clean (0001) surface of β-Si3N4, surface Si atom (bonded to 3 N, and to C of the adsorbate; 0.3 Å below the adsorbate-free surface's top heavy atom) beside reacted acetylacetone (enol) (split into C5H7O2 (on N and Si) and H (on N)), 0.67 nm⁻² coverage | r2SCAN+rVV10 (remark: the surface is metastable, as it has a lower form; other products may be lower) | shortest bond length Si-N 1.71 Å | longest bond length Si-N 1.79 Å | bond length Si-C (to the adsorbate) 1.89 Å
bare CoSi2(111), ending in a Si-Co-Si trilayer, Si atom (bonded to 2 N and 2 C) of intact adsorbed SiMe2(NMe2)2, coverage 0.91 per nm² | r2SCAN+rVV10 | shortest bond length Si-N 1.83 Å | longest bond length Si-N 1.84 Å | shortest bond length Si-C 1.86 Å | longest bond length Si-C 1.87 Å | height above the adsorbate-free surface's top heavy atom 2.9 Å
bare monoclinic HfO2(-111), Si atom (bonded to 2 N and 2 C) of intact adsorbed SiMe2(NMe2)2, coverage 0.76 per nm² | r2SCAN+rVV10 (remark: at best metastable, as a reacted form is lower) | shortest bond length Si-N 1.80 Å | longest bond length Si-N 1.82 Å | shortest bond length Si-C 1.85 Å | longest bond length Si-C 1.88 Å | height above the adsorbate-free surface's top heavy atom 2.3 Å
adsorbate-free W (110) facet, Si atom (bonded to 2 N and 2 C) of intact adsorbed SiMe2(NMe2)2, 0.88 nm⁻² coverage | r2SCAN+rVV10 (remark: at best metastable, as a reacted form is lower) | shortest bond length Si-N 1.80 Å | longest bond length Si-N 1.81 Å | shortest bond length Si-C 1.86 Å | longest bond length Si-C 1.88 Å | height above the adsorbate-free surface's top heavy atom 3.2 Å